Computed values

Compound, Symmetry, Method, E − E(P4322 ordering) [meV atom⁻¹]
ordered Si0.5Ge0.5, No. 160, Tersoff (force field), 0.362